- In5Pd2Hf4 [P2/m, #10]: r²SCAN closest Pd–Pd contact distance 2.72 Å, NN Hf–Pd separation 2.75 Å, NN Pd–In separation 2.83 Å, closest In–In contact distance 2.98 Å
- Be2Cs2AsP [Cm, #8]: r2SCAN+rVV10 NN Be–P separation 2.14 Å, NN Be–As separation 2.20 Å, NN Cs–Be separation 3.48 Å